Relaxed structures from a DFT study of Sn on Pd's site at the 1/2⟨110⟩ edge dislocation in Pd (Fm-3m)

They can include metastable forms and reference structures, such as a clean host or a free molecule. Learned potentials proposed many of the starting structures, and made any amorphous part.

The defect in the dipole's cell (Pd743Sn), relaxed in PBEsol with the first 504 atoms held:
744
Lattice="42.7653 0 0 0.0709 26.8455 2.3746 0 0 9.4982" pbc="T T T"
Pd 19.952 1.072 0.744
Pd 17.099 1.223 0.717
Pd 2.759 1.301 0.702
Pd 5.615 1.403 0.681
Pd 8.49 1.445 0.675
Pd 11.375 1.429 0.677
Pd 14.242 1.353 0.69
Pd 28.56 7.422 0.691
Pd 31.296 7.415 0.692
Pd 34.032 7.45 0.688
Pd 25.825 7.469 0.686
Pd 36.768 7.527 0.678
Pd 23.094 7.56 0.677
Pd 17.703 7.836 0.699
Pd 2.09 7.926 0.721
Pd 22.799 0.926 0.769
Pd 15.075 7.994 0.783
Pd 4.701 8.055 0.832
Pd 12.482 8.064 0.921
Pd 9.889 8.043 1.013
Pd 7.291 8.064 0.969
Pd 1.243 3.424 1.444
Pd 15.761 3.484 1.424
Pd 4.111 3.552 1.403
Pd 7.01 3.616 1.367
Pd 9.948 3.619 1.358
Pd 12.875 3.589 1.381
Pd 24.288 3.066 1.517
Pd 21.464 3.19 1.493
Pd 18.623 3.336 1.463
Pd 27.237 9.691 1.487
Pd 29.941 9.666 1.484
Pd 32.646 9.678 1.485
Pd 35.349 9.732 1.488
Pd 24.538 9.759 1.493
Pd 38.043 9.832 1.492
Pd 21.853 9.876 1.502
Pd 19.187 10.027 1.525
Pd 40.721 9.968 1.505
Pd 0.616 10.122 1.538
Pd 24.655 16.544 1.531
Pd 16.535 10.191 1.566
Pd 3.267 10.27 1.586
Pd 5.924 10.349 1.65
Pd 13.882 10.313 1.624
Pd 22.004 16.691 1.582
Pd 19.348 16.853 1.617
Pd 16.674 16.993 1.633
Pd 3.171 17.056 1.639
Pd 5.872 17.128 1.643
Pd 11.281 17.143 1.644
Pd 13.982 17.092 1.639
Pd 8.577 17.154 1.645
Pd 11.226 10.348 1.686
Pd 8.577 10.352 1.699
Pd 8.475 5.786 1.98
Pd 11.438 5.781 2
Pd 14.426 5.729 2.107
Pd 5.493 5.775 2.059
Pd 20.17 5.457 2.229
Pd 42.453 5.544 2.21
Pd 17.334 5.599 2.187
Pd 2.546 5.68 2.16
Pd 25.754 5.236 2.28
Pd 22.97 5.331 2.259
Pd 28.608 11.935 2.284
Pd 31.292 11.929 2.282
Pd 25.925 11.978 2.299
Pd 33.977 11.957 2.293
Pd 36.66 12.037 2.307
Pd 23.247 12.076 2.317
Pd 20.579 12.222 2.337
Pd 39.332 12.167 2.324
Pd 41.996 12.32 2.348
Pd 4.317 26.004 2.342
Pd 12.827 26.043 2.337
Pd 7.152 26.075 2.332
Pd 9.99 26.089 2.332
Pd 17.918 12.384 2.362
Pd 1.894 12.47 2.375
Pd 15.253 12.525 2.39
Pd 4.564 12.58 2.404
Pd 7.238 12.622 2.434
Pd 9.909 12.623 2.443
Pd 12.581 12.602 2.422
Pd 23.479 18.884 2.389
Pd 20.831 19.043 2.447
Pd 4.473 19.346 2.444
Pd 15.414 19.299 2.449
Pd 7.209 19.397 2.438
Pd 9.945 19.406 2.438
Pd 12.681 19.374 2.441
Pd 21.361 25.654 2.402
Pd 18.509 25.806 2.376
Pd 15.665 25.943 2.352
Pd 18.136 19.185 2.457
Pd 9.933 1.444 3.05
Pd 21.734 7.62 3.048
Pd 38.132 7.58 3.047
Pd 40.849 7.706 3.042
Pd 21.376 0.997 3.132
Pd 18.526 1.148 3.105
Pd 1.333 1.235 3.09
Pd 15.671 1.293 3.078
Pd 4.186 1.359 3.065
Pd 7.05 1.432 3.051
Pd 12.811 1.399 3.056
Pd 27.192 7.44 3.064
Pd 29.928 7.414 3.066
Pd 32.664 7.428 3.065
Pd 24.458 7.51 3.056
Pd 35.4 7.484 3.058
Pd 0.767 7.849 3.065
Pd 19.036 7.759 3.056
Pd 16.382 7.917 3.107
Pd 3.401 8 3.143
Pd 27.286 14.213 3.079
Pd 24.613 14.282 3.111
Pd 21.947 14.417 3.14
Pd 24.219 0.863 3.154
Pd 13.777 8.047 3.224
Pd 19.286 14.579 3.166
Pd 0.533 14.671 3.181
Pd 16.62 14.729 3.186
Pd 3.207 14.797 3.197
Pd 13.942 14.833 3.203
Pd 5.89 14.87 3.212
Pd 8.575 14.893 3.223
Pd 11.259 14.882 3.219
Pd 3.027 21.535 3.233
Pd 16.91 21.475 3.249
Pd 5.805 21.612 3.218
Pd 8.577 21.646 3.212
Pd 11.348 21.633 3.215
Pd 14.124 21.575 3.226
Pd 5.997 8.076 3.279
Pd 22.554 21.204 3.323
Pd 19.713 21.346 3.279
Pd 8.589 8.047 3.383
Pd 11.187 8.053 3.356
Pd 8.476 3.621 3.733
Pd 11.417 3.611 3.74
Pd 17.194 3.412 3.819
Pd 2.674 3.493 3.799
Pd 14.322 3.546 3.776
Pd 5.555 3.595 3.758
Pd 22.878 3.124 3.88
Pd 20.046 3.261 3.853
Pd 25.887 9.719 3.865
Pd 28.589 9.673 3.86
Pd 31.293 9.667 3.858
Pd 33.998 9.699 3.861
Pd 23.193 9.812 3.871
Pd 36.698 9.776 3.864
Pd 20.518 9.949 3.886
Pd 39.384 9.897 3.871
Pd 42.053 10.044 3.894
Pd 17.86 10.109 3.918
Pd 1.941 10.2 3.935
Pd 23.329 16.611 3.933
Pd 4.595 10.321 3.991
Pd 12.553 10.34 4.032
Pd 15.209 10.262 3.968
Pd 20.678 16.774 3.976
Pd 18.014 16.927 4.001
Pd 1.825 17.003 4.012
Pd 15.33 17.049 4.011
Pd 4.52 17.098 4.015
Pd 7.224 17.146 4.019
Pd 12.632 17.124 4.016
Pd 9.929 17.153 4.02
Pd 21.264 23.466 4.046
Pd 18.42 23.614 4.015
Pd 15.594 23.741 3.99
Pd 4.367 23.796 3.978
Pd 12.782 23.831 3.973
Pd 7.174 23.86 3.968
Pd 9.977 23.872 3.967
Pd 9.901 10.349 4.076
Pd 7.252 10.355 4.055
Pd 6.989 5.788 4.382
Pd 9.954 5.783 4.352
Pd 12.933 5.767 4.423
Pd 4.006 5.738 4.491
Pd 15.892 5.67 4.529
Pd 24.363 5.279 4.645
Pd 21.572 5.391 4.62
Pd 18.758 5.527 4.585
Pd 41.043 5.477 4.601
Pd 1.108 5.613 4.563
Pd 27.142 5.204 4.661
Pd 29.95 11.928 4.655
Pd 32.635 11.937 4.661
Pd 24.585 12.019 4.683
Pd 27.267 11.95 4.665
Pd 35.319 11.989 4.675
Pd 21.912 12.145 4.7
Pd 37.998 12.097 4.69
Pd 40.665 12.242 4.71
Pd 19.249 12.303 4.723
Pd 0.562 12.397 4.736
Pd 17.086 25.878 4.738
Pd 2.899 25.951 4.726
Pd 5.735 26.046 4.71
Pd 14.246 25.999 4.718
Pd 8.571 26.089 4.706
Pd 11.409 26.073 4.708
Pd 3.228 12.533 4.763
Pd 16.587 12.46 4.75
Pd 5.901 12.609 4.794
Pd 8.574 12.625 4.817
Pd 11.244 12.617 4.81
Pd 13.917 12.572 4.78
Pd 22.162 18.965 4.8
Pd 19.489 19.117 4.83
Pd 16.778 19.246 4.829
Pd 3.105 19.305 4.824
Pd 14.048 19.342 4.819
Pd 5.841 19.377 4.815
Pd 8.577 19.406 4.812
Pd 11.313 19.395 4.813
Pd 22.787 25.58 4.791
Pd 19.934 25.73 4.764
Pd 5.615 1.403 5.43
Pd 8.49 1.445 5.424
Pd 11.375 1.429 5.426
Pd 14.242 1.353 5.44
Pd 28.56 7.422 5.44
Pd 31.296 7.415 5.441
Pd 34.032 7.45 5.437
Pd 25.825 7.469 5.435
Pd 36.768 7.527 5.427
Pd 23.094 7.56 5.426
Pd 39.493 7.641 5.417
Pd 20.381 7.686 5.423
Pd 17.703 7.836 5.448
Pd 42.196 7.776 5.423
Pd 22.799 0.926 5.518
Pd 19.952 1.072 5.493
Pd 17.099 1.223 5.466
Pd 2.759 1.301 5.452
Pd 2.09 7.926 5.47
Pd 15.075 7.994 5.532
Pd 25.949 14.239 5.47
Pd 23.279 14.343 5.501
Pd 20.617 14.498 5.528
Pd 41.965 14.597 5.545
Pd 4.701 8.055 5.581
Pd 1.869 14.739 5.564
Pd 17.954 14.658 5.551
Pd 4.548 14.841 5.579
Pd 15.282 14.788 5.569
Pd 7.233 14.886 5.593
Pd 9.917 14.891 5.597
Pd 12.601 14.864 5.586
Pd 18.308 21.413 5.638
Pd 15.515 21.529 5.611
Pd 4.417 21.579 5.599
Pd 7.191 21.635 5.588
Pd 9.963 21.645 5.587
Pd 12.735 21.609 5.594
Pd 7.291 8.064 5.718
Pd 12.482 8.064 5.67
Pd 21.126 21.276 5.673
Pd 9.889 8.043 5.763
Pd 7.01 3.616 6.116
Pd 9.948 3.619 6.107
Pd 12.875 3.589 6.13
Pd 21.464 3.19 6.242
Pd 18.623 3.336 6.212
Pd 1.243 3.424 6.193
Pd 15.761 3.484 6.173
Pd 4.111 3.552 6.153
Pd 27.237 9.691 6.236
Pd 29.941 9.666 6.233
Pd 32.646 9.678 6.234
Pd 35.349 9.732 6.237
Pd 24.538 9.759 6.242
Pd 38.043 9.832 6.241
Pd 24.288 3.066 6.266
Pd 21.853 9.876 6.251
Pd 19.187 10.027 6.274
Pd 40.721 9.968 6.254
Pd 0.616 10.122 6.287
Pd 16.535 10.191 6.316
Pd 3.267 10.27 6.336
Pd 24.655 16.544 6.28
Pd 22.004 16.691 6.331
Pd 5.771 23.834 6.346
Pd 8.575 23.873 6.341
Pd 11.379 23.858 6.343
Pd 5.924 10.349 6.399
Pd 11.226 10.348 6.435
Pd 13.882 10.313 6.373
Pd 8.577 10.352 6.448
Pd 19.348 16.853 6.366
Pd 16.674 16.993 6.382
Pd 3.171 17.056 6.388
Pd 5.872 17.128 6.392
Pd 11.281 17.143 6.393
Pd 13.982 17.092 6.388
Pd 8.577 17.154 6.395
Pd 22.693 23.391 6.439
Pd 19.839 23.541 6.404
Pd 2.961 23.748 6.362
Pd 17.005 23.681 6.376
Pd 14.187 23.792 6.355
Pd 8.475 5.786 6.729
Pd 11.438 5.781 6.749
Pd 5.493 5.775 6.808
Pd 17.334 5.599 6.937
Pd 2.546 5.68 6.909
Pd 14.426 5.729 6.856
Pd 25.754 5.236 7.029
Pd 22.97 5.331 7.008
Pd 20.17 5.457 6.978
Pd 42.453 5.544 6.959
Pd 28.608 11.935 7.033
Pd 31.292 11.929 7.031
Pd 25.925 11.978 7.048
Pd 33.977 11.957 7.042
Pd 36.66 12.037 7.057
Pd 23.247 12.076 7.066
Pd 20.579 12.222 7.086
Pd 39.332 12.167 7.073
Pd 41.996 12.32 7.097
Pd 17.918 12.384 7.111
Pd 1.894 12.47 7.124
Pd 15.253 12.525 7.139
Pd 23.479 18.884 7.138
Pd 18.509 25.806 7.125
Pd 15.665 25.943 7.102
Pd 4.317 26.004 7.091
Pd 12.827 26.043 7.086
Pd 7.152 26.075 7.082
Pd 9.99 26.089 7.081
Pd 4.564 12.58 7.153
Pd 7.238 12.622 7.183
Pd 9.909 12.623 7.192
Pd 12.581 12.602 7.171
Pd 20.831 19.043 7.196
Pd 18.136 19.185 7.206
Pd 4.473 19.346 7.193
Pd 15.414 19.299 7.198
Pd 7.209 19.397 7.187
Pd 9.945 19.406 7.187
Pd 12.681 19.374 7.19
Pd 21.361 25.654 7.152
Pd 1.333 1.235 7.839
Pd 15.671 1.293 7.827
Pd 4.186 1.359 7.814
Pd 7.05 1.432 7.799
Pd 9.933 1.444 7.799
Pd 12.811 1.399 7.805
Pd 27.192 7.44 7.813
Pd 29.928 7.414 7.815
Pd 32.664 7.428 7.814
Pd 24.458 7.51 7.805
Pd 35.4 7.484 7.807
Pd 21.734 7.62 7.797
Pd 38.132 7.58 7.796
Pd 40.849 7.706 7.791
Pd 0.767 7.849 7.814
Pd 19.036 7.759 7.804
Pd 27.286 14.213 7.828
Pd 24.219 0.863 7.903
Pd 21.376 0.997 7.88
Pd 18.526 1.148 7.854
Pd 16.382 7.917 7.856
Pd 3.401 8 7.892
Pd 24.613 14.282 7.861
Pd 21.947 14.417 7.889
Pd 19.286 14.579 7.915
Pd 0.533 14.671 7.93
Pd 16.62 14.729 7.935
Pd 3.207 14.797 7.946
Pd 13.777 8.047 7.973
Pd 5.997 8.076 8.028
Pd 13.942 14.833 7.953
Pd 5.89 14.87 7.961
Pd 8.575 14.893 7.972
Pd 11.259 14.883 7.968
Pd 19.713 21.346 8.029
Pd 3.027 21.535 7.982
Pd 16.91 21.475 7.998
Pd 5.805 21.612 7.967
Pd 8.577 21.646 7.961
Pd 11.348 21.633 7.964
Pd 14.124 21.575 7.975
Pd 8.589 8.047 8.132
Pd 11.187 8.053 8.105
Pd 22.554 21.204 8.073
Pd 2.674 3.493 8.548
Pd 14.322 3.546 8.525
Pd 5.555 3.595 8.507
Pd 8.476 3.621 8.482
Pd 11.417 3.611 8.489
Pd 22.878 3.124 8.629
Pd 20.046 3.261 8.602
Pd 17.194 3.412 8.568
Pd 25.887 9.719 8.614
Pd 28.589 9.673 8.609
Pd 31.293 9.667 8.607
Pd 33.998 9.699 8.61
Pd 23.193 9.812 8.62
Pd 36.698 9.776 8.613
Pd 20.518 9.949 8.635
Pd 39.384 9.897 8.62
Pd 42.053 10.044 8.642
Pd 17.86 10.109 8.667
Pd 1.941 10.2 8.684
Pd 4.595 10.321 8.74
Pd 15.209 10.262 8.717
Pd 23.329 16.611 8.682
Pd 20.678 16.774 8.725
Pd 18.014 16.927 8.75
Pd 15.594 23.741 8.739
Pd 4.367 23.796 8.727
Pd 12.782 23.831 8.722
Pd 7.174 23.86 8.717
Pd 9.977 23.872 8.716
Pd 9.901 10.349 8.825
Pd 12.553 10.34 8.781
Pd 7.252 10.355 8.804
Pd 1.825 17.003 8.761
Pd 15.33 17.049 8.76
Pd 4.52 17.098 8.764
Pd 7.224 17.146 8.768
Pd 12.632 17.124 8.765
Pd 9.929 17.153 8.769
Pd 21.264 23.466 8.795
Pd 18.42 23.614 8.764
Pd 6.989 5.788 9.131
Pd 9.954 5.783 9.101
Pd 4.006 5.738 9.24
Pd 12.933 5.767 9.172
Pd 18.758 5.527 9.334
Pd 1.108 5.613 9.312
Pd 15.892 5.67 9.278
Pd 27.142 5.204 9.41
Pd 24.363 5.279 9.394
Pd 21.572 5.391 9.368
Pd 41.043 5.477 9.35
Pd 29.95 11.928 9.404
Pd 32.635 11.937 9.41
Pd 24.585 12.02 9.431
Pd 27.267 11.95 9.414
Pd 35.319 11.989 9.424
Pd 21.912 12.145 9.449
Pd 37.998 12.097 9.438
Pd 40.665 12.242 9.459
Pd 19.249 12.303 9.472
Pd 0.562 12.397 9.485
Pd 3.228 12.533 9.512
Pd 16.587 12.46 9.499
Pd 5.901 12.609 9.543
Pd 13.917 12.572 9.529
Pd 22.162 18.965 9.549
Pd 22.787 25.58 9.54
Pd 19.934 25.73 9.513
Pd 17.086 25.878 9.487
Pd 2.899 25.951 9.474
Pd 5.735 26.046 9.459
Pd 14.246 25.999 9.467
Pd 8.571 26.089 9.455
Pd 11.409 26.073 9.457
Pd 8.574 12.625 9.566
Pd 11.244 12.617 9.559
Pd 19.489 19.117 9.579
Pd 16.778 19.246 9.578
Pd 3.105 19.305 9.573
Pd 14.048 19.342 9.568
Pd 5.841 19.377 9.564
Pd 8.577 19.406 9.561
Pd 11.313 19.395 9.562
Pd 39.493 7.641 10.166
Pd 20.381 7.686 10.172
Pd 42.196 7.776 10.172
Pd 25.949 14.239 10.219
Pd 23.279 14.343 10.25
Pd 20.617 14.498 10.277
Pd 41.965 14.597 10.294
Pd 1.869 14.739 10.313
Pd 17.954 14.658 10.3
Pd 4.548 14.841 10.328
Pd 15.282 14.788 10.318
Pd 7.233 14.886 10.342
Pd 9.917 14.891 10.346
Pd 12.601 14.864 10.335
Pd 4.417 21.579 10.348
Pd 7.191 21.635 10.337
Pd 9.963 21.645 10.336
Pd 12.735 21.609 10.343
Pd 21.126 21.276 10.422
Pd 18.308 21.413 10.386
Pd 15.515 21.529 10.36
Pd 2.961 23.748 11.111
Pd 17.005 23.681 11.125
Pd 5.771 23.834 11.095
Pd 14.187 23.792 11.104
Pd 8.575 23.873 11.09
Pd 11.379 23.858 11.092
Pd 22.693 23.391 11.188
Pd 19.839 23.541 11.153
Pd 42.673 1.164 0.729
Pd 31.302 0.743 0.793
Pd 25.635 0.813 0.789
Pd 28.468 0.75 0.795
Pd 34.144 0.78 0.785
Pd 36.987 0.89 0.772
Pd 39.826 1.02 0.751
Pd 27.096 2.985 1.533
Pd 29.898 2.956 1.536
Pd 32.704 2.967 1.529
Pd 35.513 3.035 1.517
Pd 38.332 3.15 1.501
Pd 41.161 3.281 1.476
Pd 27.313 16.472 1.467
Pd 35.273 16.506 1.519
Pd 37.926 16.635 1.574
Pd 40.58 16.794 1.613
Pd 0.484 16.939 1.633
Pd 28.674 18.757 2.145
Pd 31.275 18.769 2.119
Pd 39.642 5.414 2.241
Pd 33.87 18.744 2.229
Pd 28.528 5.187 2.29
Pd 31.3 5.179 2.289
Pd 34.073 5.216 2.281
Pd 36.851 5.299 2.265
Pd 26.084 18.762 2.271
Pd 36.466 18.828 2.374
Pd 39.104 18.986 2.444
Pd 27.065 25.418 2.45
Pd 32.824 25.387 2.444
Pd 24.211 25.514 2.43
Pd 35.698 25.468 2.431
Pd 38.556 25.604 2.407
Pd 41.405 25.749 2.385
Pd 1.482 25.889 2.362
Pd 41.79 19.13 2.461
Pd 1.742 19.253 2.455
Pd 29.937 25.384 2.45
Pd 38.404 0.949 3.136
Pd 41.248 1.091 3.115
Pd 29.958 14.195 3.06
Pd 32.629 14.201 3.072
Pd 35.303 14.248 3.103
Pd 37.973 14.364 3.131
Pd 29.886 0.738 3.169
Pd 27.052 0.774 3.169
Pd 32.724 0.753 3.162
Pd 35.564 0.827 3.151
Pd 40.635 14.518 3.158
Pd 37.347 21.148 3.345
Pd 40.201 21.292 3.289
Pd 0.242 21.423 3.258
Pd 25.457 21.078 3.402
Pd 28.431 21.033 3.5
Pd 31.38 21.031 3.526
Pd 34.36 21.041 3.466
Pd 42.582 3.352 3.836
Pd 28.64 16.466 3.816
Pd 31.29 16.469 3.806
Pd 25.693 3.02 3.901
Pd 28.499 2.962 3.91
Pd 31.304 2.952 3.907
Pd 34.108 2.997 3.896
Pd 36.919 3.086 3.884
Pd 39.743 3.211 3.863
Pd 25.983 16.496 3.874
Pd 33.943 16.476 3.859
Pd 36.602 16.558 3.923
Pd 39.252 16.715 3.97
Pd 41.912 16.87 4
Pd 41.495 23.558 4.023
Pd 1.554 23.691 3.999
Pd 27 23.225 4.124
Pd 29.913 23.205 4.141
Pd 32.847 23.211 4.147
Pd 24.123 23.322 4.085
Pd 35.78 23.273 4.106
Pd 38.652 23.412 4.052
Pd 29.974 18.771 4.489
Pd 32.576 18.762 4.536
Pd 35.461 5.252 4.649
Pd 38.245 5.352 4.629
Pd 27.379 18.749 4.576
Pd 29.915 5.176 4.665
Pd 32.686 5.191 4.661
Pd 24.786 18.81 4.711
Pd 35.171 18.764 4.684
Pd 42.825 25.821 4.748
Pd 37.78 18.907 4.793
Pd 40.443 19.061 4.832
Pd 0.381 19.195 4.834
Pd 28.5 25.393 4.825
Pd 31.378 25.384 4.823
Pd 34.263 25.426 4.822
Pd 25.639 25.458 4.816
Pd 37.128 25.533 4.793
Pd 39.979 25.675 4.769
Pd 28.623 14.199 5.441
Pd 31.293 14.195 5.436
Pd 28.47 0.748 5.545
Pd 31.309 0.734 5.54
Pd 25.636 0.813 5.538
Pd 34.145 0.784 5.527
Pd 36.981 0.881 5.518
Pd 39.824 1.018 5.501
Pd 42.672 1.164 5.478
Pd 33.966 14.217 5.461
Pd 36.639 14.297 5.493
Pd 39.304 14.44 5.519
Pd 41.608 21.359 5.646
Pd 1.636 21.482 5.619
Pd 23.993 21.133 5.729
Pd 38.785 21.221 5.684
Pd 26.946 21.044 5.832
Pd 35.884 21.09 5.761
Pd 29.905 21.033 5.896
Pd 32.867 21.038 5.884
Pd 38.327 3.144 6.248
Pd 41.159 3.28 6.224
Pd 27.312 16.472 6.216
Pd 29.964 16.467 6.176
Pd 32.615 16.467 6.199
Pd 29.903 2.949 6.283
Pd 27.098 2.984 6.282
Pd 32.706 2.965 6.278
Pd 35.512 3.034 6.266
Pd 35.273 16.504 6.268
Pd 37.926 16.635 6.324
Pd 40.58 16.794 6.362
Pd 0.484 16.939 6.382
Pd 37.229 23.339 6.447
Pd 40.075 23.485 6.412
Pd 0.142 23.627 6.385
Pd 28.453 23.208 6.512
Pd 31.372 23.202 6.516
Pd 34.324 23.227 6.488
Pd 25.559 23.264 6.48
Pd 28.674 18.759 6.894
Pd 31.273 18.769 6.867
Pd 28.53 5.185 7.038
Pd 31.301 5.177 7.038
Pd 34.073 5.215 7.031
Pd 36.851 5.297 7.014
Pd 39.641 5.412 6.99
Pd 33.867 18.744 6.978
Pd 26.084 18.762 7.02
Pd 36.466 18.831 7.122
Pd 41.403 25.748 7.133
Pd 1.48 25.889 7.111
Pd 39.105 18.986 7.194
Pd 41.791 19.13 7.21
Pd 1.742 19.253 7.204
Pd 27.067 25.417 7.199
Pd 29.936 25.381 7.199
Pd 32.823 25.39 7.19
Pd 24.212 25.514 7.179
Pd 35.699 25.468 7.176
Pd 38.556 25.601 7.155
Pd 29.958 14.194 7.809
Pd 32.629 14.199 7.82
Pd 29.888 0.736 7.917
Pd 32.726 0.749 7.912
Pd 27.052 0.774 7.918
Pd 35.564 0.824 7.902
Pd 38.403 0.949 7.885
Pd 41.248 1.091 7.864
Pd 35.304 14.247 7.852
Pd 37.973 14.364 7.88
Pd 40.635 14.518 7.907
Pd 40.203 21.291 8.038
Pd 0.242 21.423 8.006
Pd 37.358 21.149 8.083
Pd 34.395 21.043 8.182
Pd 25.458 21.078 8.15
Pd 28.431 21.033 8.251
Pd 31.377 21.028 8.271
Pd 25.693 3.02 8.65
Pd 34.108 2.991 8.648
Pd 36.919 3.086 8.633
Pd 39.742 3.211 8.611
Pd 42.581 3.352 8.584
Pd 25.983 16.496 8.623
Pd 28.64 16.465 8.565
Pd 31.289 16.463 8.554
Pd 33.944 16.471 8.607
Pd 28.5 2.962 8.658
Pd 31.303 2.952 8.656
Pd 36.601 16.561 8.673
Pd 39.252 16.714 8.719
Pd 41.912 16.869 8.749
Pd 1.554 23.69 8.747
Pd 24.123 23.322 8.834
Pd 35.785 23.271 8.828
Pd 38.654 23.41 8.805
Pd 41.496 23.558 8.773
Pd 27 23.225 8.874
Pd 29.914 23.201 8.892
Pd 32.851 23.198 8.864
Pd 29.973 18.768 9.238
Pd 27.379 18.748 9.325
Pd 32.571 18.749 9.28
Pd 29.915 5.177 9.414
Pd 32.687 5.19 9.41
Pd 35.461 5.251 9.398
Pd 38.245 5.353 9.377
Pd 35.162 18.768 9.43
Pd 24.786 18.81 9.46
Pd 37.779 18.907 9.54
Pd 37.131 25.532 9.539
Pd 39.98 25.675 9.52
Pd 42.826 25.821 9.497
Pd 40.443 19.06 9.581
Pd 0.381 19.195 9.583
Pd 28.5 25.391 9.577
Pd 31.379 25.379 9.568
Pd 34.262 25.423 9.552
Pd 25.638 25.458 9.566
Pd 28.623 14.198 10.19
Pd 31.293 14.194 10.185
Pd 33.966 14.216 10.21
Pd 36.639 14.298 10.241
Pd 39.304 14.439 10.268
Pd 38.791 21.219 10.434
Pd 41.611 21.358 10.396
Pd 1.637 21.482 10.368
Pd 23.992 21.133 10.478
Pd 35.905 21.08 10.5
Pd 26.941 21.043 10.581
Pd 29.9 21.028 10.645
Pd 32.862 21.03 10.62
Pd 29.966 16.466 10.926
Pd 32.615 16.466 10.95
Pd 0.146 23.627 11.134
Sn 34.33 23.202 11.23
Pd 25.557 23.264 11.23
Pd 37.238 23.338 11.197
Pd 40.082 23.486 11.161
Pd 28.449 23.207 11.26
Pd 31.363 23.2 11.266
